Calculated properties

MS0 run on Hf₄MoCN₄ (space group I4mm) finished: ΔE_f = -1.30 eV per atom
LAK run on InB₃N₂P₂ (space group Pmm2) (remark: doubtful: it includes the strain energy of another functional's geometry) finished: ΔE_f = -0.04 eV per atom
HSE06 hybrid DFT run on MoCr₂InB₄ (space group Pmmm) finished: ΔE_f = -0.01 eV per atom
LAK run on Pb₇Si₂C₃ (space group P3m1) finished: ΔE_f = 0.81 eV per atom
DFT-LDA run on AgCuBr₆ (space group R3̄) finished: ΔE_f = -0.40 eV per atom
vdW-DF2 run on Sc₄IrCu₃ (space group P4/mmm) finished: ΔE_f = -0.56 eV per atom
mBEEF run on Sb₃Se₄ (space group R3̄m) (remark: doubtful: it includes the strain energy of another functional's geometry) finished: ΔE_f = -0.08 eV per atom
PET-MAD-S 1.6 (machine-learned potential) run on CsPo (space group F4̄3m) finished: ΔE_f = -0.26 eV per atom